DFT results

Within r²SCAN, Co2NiSi3P6 (space group C2) (-1.2% biaxial strain in the (010) plane) (remark: without LO-TO splitting) is found to have a highest zone-center phonon frequency of 528 cm-1. tetragonal Sr$_2$TaO$_4$ (strontium tantalum oxide) (space group #139) (P = 2 GPa) was studied in HSE06 (remark: without LO-TO splitting), where its highest zone-center phonon frequency equals 646 cm-1. CsAg2Br3 (space group Immm) was studied in SevenNet-0+D3(BJ) (machine-learned potential) (remark: without LO-TO splitting), where its highest zone-center phonon frequency equals 144 cm-1. cubic Mg$_2$C (magnesium carbide) (space group #225) (+3% biaxial strain parallel to (001), zero out-of-plane strain) was studied in PBEsol (remark: without LO-TO splitting), where its highest zone-center phonon frequency equals 378 cm-1. CuInSTe (space group I212121) was studied in PBEsol (remark: without LO-TO splitting), where its highest zone-center phonon frequency equals 277 cm-1. trigonal HfZr$_2$SiC$_4$ (space group #156) was studied in PBEsol (remark: without LO-TO splitting), where its highest zone-center phonon frequency equals 750 cm-1. tetragonal Mg$_2$AgGaTe$_4$ (magnesium silver gallium telluride) (space group #121) (+3% axial strain in the [001] direction) was studied in PET-OMAD-S (machine-learned potential) (remark: without LO-TO splitting), where its highest zone-center phonon frequency equals 259 cm-1. Within HSE06, tetragonal Nb$_2$Co intermetallic (space group #140) (biaxially strained by +1.5% in the (110) plane) (remark: without LO-TO splitting) is found to have a highest zone-center phonon frequency of 299 cm-1.